Computed values

Within the study of a defect in HSE06 (with r2SCAN's lattice and size correction), an interstitial O atom in wurtzite-stannite CdCu2Se4Si is found to have a defect acceptor charge transition level (CTL) relative to EV from the HSE06 hybrid functional of 1.24 eV and a distance of the deepest charge transition level from the closer band edge, calculated with HSE06 of 0.37 eV. Within r2SCAN meta-GGA, ErPdZn [P-62m] (remark: 4f moments left out) is found to have a magnetic moment per atom of 0.00 Bohr magnetons per atom. Ag3PTe4 [I-42m] (no spin) was studied in r2SCAN+rVV10, where its calculated direct band gap equals 0.13 eV. Within r2SCAN meta-GGA, the (001) surface of YRhZn2 [Cmcm] is found to have a surface energy of 1.23 J m⁻².